{"formula": "wurtzite InN", "sg": "P63mc", "case": "(10-10) surface, 9.2 Å film", "xc": "DFT (PBEsol)", "E_vac − E_CBM [eV]": 4.9, "observed": "InN (P63mc): electron affinity = 5.8 eV"}
{"formula": "BaGa2As2", "sg": "No. 14", "xc": "DFT (PBEsol)", "separation of the closest pair of atoms [Å]": 2.514}
{"formula": "Pt2Si3", "sg": "No. 194", "case": "(0001)-oriented surface, 6.0 Å thick film", "xc": "DFT (PBEsol)", "remark": "doubtful", "DOS within ~0.2 eV of EF [states/eV per atom]": 0.318}
{"formula": "Ca2NH", "sg": "No. 164", "case": "neutral V(N) center, 36-atom supercell", "xc": "DFT (PBEsol)", "mean radial shift ⟨Δr⟩ of the defect's first neighbours (negative if inward) [Å]": 0.117, "largest displacement of a host atom [Å]": 0.117}
{"formula": "anticotunnite Na2S", "case": "(001)-oriented surface, 16.6 Å thick film", "xc": "r2SCAN meta-GGA", "remark": "doubtful: it includes the strain energy of another functional's geometry", "surface formation energy [J m-2]": 0.5}
{"formula": "NbWS4", "sg": "No. 187", "case": "N(S) center (next to 3 W), sublattice concentration 1/16", "xc": "PBE+D3(BJ)", "DOS within ~0.4 eV of EF [states/eV per atom]": 0.407}
{"formula": "Ti3Cr3S", "sg": "No. 8", "xc": "DFT-LDA", "atomic volume [Å³ per atom]": 13}
{"formula": "CuAl7", "sg": "No. 12", "case": "In(Al) center (site 1 of 4), sublattice concentration 1/21", "xc": "DFT (PBEsol)", "DOS within ~0.4 eV of EF [states/eV per atom]": 0.376}
{"formula": "hcp Cd", "sg": "P63/mmc", "case": "(10-10) surface, 12.7 Å film", "xc": "WC", "DOS within ~0.4 eV of EF [states/eV per atom]": 0.310}
{"formula": "NbSiC2", "sg": "No. 186", "case": "Sc(Nb) center, sublattice concentration 1/8", "xc": "DFT-LDA", "DOS within ~0.4 eV of EF [states/eV per atom]": 0.361}
{"formula": "MgBrI", "case": "sheet", "xc": "HSE06 hybrid DFT", "ionization potential [eV]": 6.8}
{"formula": "marcasite-type RuTe2", "xc": "HSE06@PBE", "calculated band-gap energy [eV]": 1.0, "observed": "RuTe2 (phase not stated): band gap = 0.25 eV"}
{"formula": "Al2CS", "sg": "No. 160", "xc": "r2SCAN+D3(BJ)", "remark": "doubtful: it includes the strain energy of another functional's geometry", "formation energy per atom [eV atom⁻¹]": -0.6}
{"formula": "NbVN2", "sg": "Pmm2", "xc": "DFT (PBE)", "lattice parameter along the a axis [Å]": 2.776, "length of lattice vector b [Å]": 2.868, "c [Å]": 4.940}
{"formula": "hexagonal LiO", "case": "(11-20)-oriented surface, 4.7 Å thick film", "xc": "PW91", "ionization potential [eV]": 4.4}
{"formula": "GeSb2Se2Te2", "sg": "No. 160", "case": "two-dimensional crystal, 1 ML", "xc": "HSE06 hybrid DFT", "remark": "doubtful", "ionization potential [eV]": 4.9}
{"formula": "tetragonal rutile VO2", "xc": "vdW-DF", "total magnetic moment per atom [μB/atom]": 0.3}
{"formula": "HfNbC2", "sg": "No. 59", "case": "(010)-oriented surface, 9.1 Å thick film", "xc": "r2SCAN meta-GGA", "DOS within ~0.2 eV of EF [states/eV per atom]": 0.216}
{"formula": "W3MoSe8", "sg": "No. 187", "xc": "DFT (PBEsol)", "calculated maximum gap around the Fermi energy [eV]": 0.942, "calculated HOMO-LUMO energy gap ΔEHL [eV]": 0.942}
{"formula": "MgZn4SeTe4", "sg": "No. 44", "case": "(100)-oriented surface, 6.5 Å thick film", "xc": "DFT (PBE)", "calculated Eg^dir [eV]": 1.400}
{"formula": "2H-SiC", "sg": "P63mc", "case": "B substituting for C, 1 in 24", "xc": "GFN1-xTB (tight binding)", "calculated maximum gap around the Fermi energy [eV]": 2.425, "calculated HOMO-LUMO energy gap ΔEHL [eV]": 0.000, "observed": "undoped SiC (2H, P63mc): band gap = 3.2 eV"}
{"formula": "WTe2", "case": "Nb(W) center in a sheet, sublattice concentration 1/12", "xc": "DFT (PBE)", "work function [eV]": 4.8}
{"formula": "Na3Li2ReO6", "sg": "No. 5", "xc": "DFT (PBEsol)", "mean separation ⟨d⟩ between sodium and its 4 closest neighbors [Å]": 2.305, "mean separation ⟨d⟩ between lithium and its 4 closest neighbors [Å]": 2.115}
{"formula": "IrNiGaBi", "sg": "No. 31", "case": "(100)-oriented surface, 3.9 Å thick film", "xc": "PET-OMat-S (machine-learned potential)", "surface formation energy [J m-2]": 0.7}
{"formula": "TiTa3C4", "sg": "Pmmm", "case": "Hf substituting for Ta (site 2 of 2), 1 in 12", "xc": "r2SCAN meta-GGA", "substitution energy [eV]": -0.8}
{"formula": "PtTe", "sg": "No. 166", "case": "(11-20)-oriented surface, 4.0 Å thick film", "xc": "DFT-LDA", "work function [eV]": 4.7}
{"formula": "ZrTi3O8", "sg": "No. 6", "case": "neutral Ti(i) center, 24-atom supercell", "xc": "r2SCAN meta-GGA", "remark": "doubtful", "largest single-site spin moment (m_max) [μB]": 0.684}
{"formula": "TiNbGe4", "sg": "No. 22", "case": "neutral V(Nb) center, vs. pure elements, 36 atoms/cell", "xc": "r2SCAN meta-GGA", "E_form [eV]": 2.7}
{"formula": "Al6Sb2PAs3", "sg": "P31m", "xc": "PET-MAD-S 1.6 (machine-learned potential)", "atomic volume [Å³ per atom]": 25}
{"formula": "TaMoSe2S2", "sg": "No. 8", "case": "two-dimensional crystal, 1 ML", "xc": "r2SCAN+rVV10", "calculated band-gap energy [eV]": 0.0}
{"formula": "PbSb2Te4", "sg": "No. 166", "case": "two-dimensional crystal, 1 ML", "xc": "r2SCAN meta-GGA", "ionization potential [eV]": 5.2}
{"formula": "In5AlP4As2", "sg": "Cm", "case": "Sn substituting for In (site 5 of 5), 1 in 15", "xc": "PBE+D3(BJ)", "calculated maximum gap around the Fermi energy [eV]": 0.285, "calculated HOMO-LUMO energy gap ΔEHL [eV]": 0.000}